Calculated properties

rev-vdW-DF2 predicts that the band of the symmetric N-H stretch of weakly hydrogen-bonded NH2 bonded to Si (the higher in wavenumber of 2 such; 3 modes per cell) at the reacting site before the step N-H* + HfCl4 → N-HfCl3* + HCl on SiO2(101) (α-cristobalite, 4.9 NH2/nm²) (1.6 nm² cell) (remark: not checked against measurements; one of several forms of this termination) has an absolute IR intensity A per cell (E-field perpendicular to the surface) of 0.2 km/mol.
PBEsol predicts that the band of the In-O stretch of OH bonded to In and Zn (mixed with the Al-O stretch of O bonded to Al, Ga and In; Ga-O stretch of O bonded to Al, Ga and In; 2 modes per cell) at the reacting site after the step O-H* + O-AlMe2* → (O)2AlMe* + CH4 (earlier: AlMe3 monomer binds at O-H and loses Me as CH4) on amorphous InGaZnO4 with 6.9 OH/nm² (1.2 nm² cell) (remark: not checked against measurements; one small patch, and a learned potential made the glass; another conformer than in r2SCAN+rVV10; the product may have lower forms) has an absolute IR intensity A per cell (E-field perpendicular to the surface) of 28 km/mol.
r2SCAN+rVV10 predicts that the band of the skeletal bend at O bonded to C and two Ru (mixed with the Ru-C stretch of CH2 bonded to O and Ru; one mode per cell) at the reacting site after the step OMe* → H2C=O* + H* (earlier: OMe is adsorbed alone) on bare Ru(0001) surface (1.0 nm² cell) (remark: not checked against measurements; the product may have lower forms) has an absolute IR intensity A per cell (E-field perpendicular to the surface) of 4.8 km/mol.
PBEsol gives the band of the wag of NH2 bonded to Hf and Si (one mode per cell) at the reacting site before the step N-Hf(NH2)(NEtMe)2* + NH3 → N-Hf(NH2)2(NEtMe)* + HNEtMe (earlier: Hf(NEtMe)4 binds at N-H and loses NEtMe as HNEtMe, then NH3 replaces the grafted group's NEtMe with NH2, releasing HNEtMe) on β-Si3N4(0001) with 6.0 NH2 and 6.0 NH per nm² (1.5 nm² cell) (remark: not checked against measurements) an absolute IR intensity A per cell (E-field perpendicular to the surface) of 33 km/mol.
rev-vdW-DF2 predicts that the band of the Si-H stretch of SiH bonded to Ge and two Si (one mode per cell) at the reacting site after the step SiH2* → SiH* + H* (bridging neighbouring atoms of two dimers in one row (Ge and Ge)) on otherwise bare Si(001)-2×1 (2.4 nm² cell) (remark: not checked against measurements; the product may have lower forms) has an absolute IR intensity A per cell (E-field perpendicular to the surface) of 11 km/mol.
r2SCAN+rVV10 gives the band of the O-H stretch of weakly hydrogen-bonded OH bonded to Hf and two La (one mode per cell) at the reacting site before the step O-HfCl3* + H2O → O-HfCl2(OH)* + HCl (earlier: HfCl4 binds at O-H and loses Cl as HCl) on La2O3(0001) (hexagonal, hydroxylated, 10.0 OH/nm²) (1.2 nm² cell) (remark: not checked against measurements; one of several forms of this termination) an absolute IR intensity A per cell (E-field perpendicular to the surface) of 6.4 km/mol.
rev-vdW-DF2 predicts that the band of the Hf-Cl stretch of Cl bonded to Hf (one mode per cell) at the reacting site after the step HfCl3* → HfCl2* + Cl* (earlier: HfCl4 dissociates at its bond to Cl) on bare monoclinic HfO2 (-111) slab (1.3 nm² cell) (remark: not checked against measurements; the product may have lower forms; less sure, as it couples to atoms that were held) has an absolute IR intensity A per cell (E-field perpendicular to the surface) of 51 km/mol.